Simulation summary

amorphous indium gallium zinc oxide (In:Ga:Zn = 1:3:6 in atomic ratio) with interstitial oxygen, at a site where it rests at charge 0 as a peroxide ion, with O bonded to Zn at 1.92 Å, Zn at 1.95 Å, Zn at 2.24 Å, and O bonded to Zn at 1.98 Å, Zn at 2.10 Å, Fermi level at the conduction band minimum, against ½O2
functional: DD-PBE0
remark: a learned potential made the glass; not checked against measurements, and a related check on crystals missed; one site in one model; includes a lasting rearrangement of the glass
energy of formation for charge state -2: -2.58 eV

monoclinic ZrO2, (O_{i} + Si_{Zr}) complex, charge +1, spin 1/2, about C1 symmetry, nucleus: Zr with 7 O at 2.06 to 2.25 Å, 3.01 Å from the atom with the most spin
functional: HSE06 hybrid DFT
remark: the isotropic part lacks core polarization
anisotropic component (A∥ − A_iso)/2 of the ⁹¹Zr hyperfine tensor: -2.10 MHz

GaN(10-10), with one NH2 on each top Ga and one H on each top N, after adsorbing 6.1 HF per nm², 0.99 nm² cell
functional: r2SCAN+rVV10
remark: from a provisional projection
⟨ICOHP⟩ of F–Ga bonds, added F bound to 1 Ga: -6.01 eV
avg. F-Ga bond order from ICOBI, added F on 1 Ga: 0.53

Ti2CN [I4_1/amd], Os interstitial migration, an ordered alloy
functional: PBEsol on r2SCAN geometries
remark: not checked against measurements
diffusion barrier along [100]: 1.03 eV
activation energy for migration in three dimensions: 1.29 eV
dissolution energy of Os at the rate-limiting saddle point (reference: bulk osmium): 11.09 eV

one Co atom adsorbed on two Ta monolayers grown pseudomorphically on Mo(110)
functional: GGA-PBEsol
remark: not checked against measurements; functionals disagree on its spin; the added element's arrangement is assumed
adatom migration barrier for hopping in the most favourable direction: 0.555 eV

gas-phase dissociative ionization e⁻ + V(NtBu)I3 → V(NtBu)I2⁺ + I + 2 e⁻
functional: B2GP-PLYP-D3(BJ)//ωB97X-D3(BJ)
remark: not checked against measurements; includes a large, rough spin-orbit shift
thermodynamic threshold energy at 0 K: 10.42 eV

the fcc Ir(111) / FeB-type TiSi(010) junction, listed from the bottom up, matched at 15:3 surface cells, strained by up to 1.3%, each crystal's close-packed rows turned from the last one's by 8°
functional: PBEsol+SOC + Landauer transport
remark: the same calculation in r2SCAN missed its lab check on sharp joins of pure metals; an idealized interface
resistance-area product: 4.39 fΩ m²
average reflection probability R for electrons incident from the lower Ir side: 91.7 %
averaged electron reflection probability from the overlying TiSi side: 40.8 %
Landauer conductance per unit area: 0.1509 ×10¹⁵ S/m²

amorphous In-Ga-Zn oxide (In:Ga:Zn = 3:2:1), Ga atom (bonded to 4 O; 3.12 Å from the defect) at an O vacancy with one H 3.5 Å away (charge -1; as H on metal; the missing O was bonded to 1 Ga and 3 Zn; the metals nearest to the vacant site are Zn at 1.5 Å, Ga at 1.7 Å, Zn at 2.0 Å, In at 3.3 Å and Ga at 3.5 Å)
functional: LAK on r2SCAN geometries
remark: such values missed their lab check; a learned potential made the glass; metals trap two of the electrons, and in HSE06 such forms are almost never as stable as charge +1
⁷¹Ga NMR quadrupolar coupling parameter C_Q: 12.9 MHz

hydroxylated (001) surface of anatase TiO2, bearing 4.7 terminal OH groups per square nanometre, reaction O-H* + Ti(NEtMe)4 → O-Ti(NEtMe)3* + HNEtMe (first ligand exchange), 1.28 nm² cell
functional: RPBE//r2SCAN+rVV10
remark: r2SCAN+rVV10 missed its lab check on barriers; no saddle was found
overall activation energy, largest rise from any state to a later one, with desorption included: 0.63 eV

amorphous SiO2 with 4.1 F per nm², ligand transfer F* + Si(CH3)3(NMe2) → NMe2* + SiF(CH3)3, which hands NMe2 to a top Si atom (originally bonded to 3 O and 1 F), 1.45 nm² cell
functional: ωB97M-V//r2SCAN+rVV10 with a CCSD(T) cluster correction
remark: r2SCAN+rVV10 missed its lab check on barriers; a higher saddle may lie on the way; one patch of a glass that a learned potential made; the surface is metastable, as it has a lower form
activation energy Ea, referenced to the adsorbed state: 1.20 eV
energy of the transition state relative to the isolated reactants: 0.64 eV
reverse activation barrier relative to the adsorbed products: 1.16 eV
overall energy barrier, desorption included (largest energy rise from any state to any later state): 1.20 eV

diamond cubic Si [Fd-3m], (Vac_{Si} + Bi_{Si}) complex, in its lowest form at each charge
functional: r2SCAN meta-GGA
remark: the spin is unsure
Ω_rel for q = -1 with EF at the valence-band maximum: -1.1 Å^3
relaxation volume (charge state -1, electron reservoir at the CBM): 1.7 Å^3
dΔE_f/dε for (001) in-plane biaxial strain (positive in tension), q = -1, εF = 0 at the VBM: 8 meV/%
dE_f/dε for uniaxial stress ∥ [110] (ε > 0 in tension, q = -1, EF = E_VBM, min. over orientations): 2 meV/%
upper limit over orientations of the formation energy vs. tensile strain slope, uniaxial stress along [110], charge -1, Fermi energy at the valence band edge: 5 meV/%

wet-chemical oxidation of the Ge-Ge bond in the germanium model cluster GeH(GeH3)2-GeH3 by aqueous H2O2 containing HF, 3 further explicit waters, etchant at 1 mol/L, its parts already together, one-step oxidation
functional: ωB97M-V/C-PCM//B3LYP-D4
remark: this method missed its lab check; B3LYP-D4 and ωB97M-V disagree, so the saddle may be misplaced; probably too high, as this functional overestimates saddles with a long O-O bond; ωB97M-V's barriers for Ge and SiGe are far above those from measured etch rates
activation free energy at 25 °C (largest rise from the reactants or any earlier minimum): 164.6 kJ mol⁻¹
base-10 logarithm of the per-bond Eyring rate in s⁻¹ at 25 °C and a pre-associated etchant concentration of 1 mol L⁻¹: -16.0